Simulation summary

r²SCAN+rVV10 run on MoLiCl4 (P2/c) finished: maximum on-site magnetic moment = 1.95 μ_B, saturation magnetization = 0.00 T
r2SCAN run on SrCa3Pb2 (I-42d) finished: formation energy = -0.69 eV per atom
r2SCAN run on ZnAuMn4 (P4/mmm) finished: cell volume per atom = 15.0 A^3/atom
r²SCAN+rVV10 run on RbLi3S2 (P-3m1) finished: formation energy = -1.42 eV per atom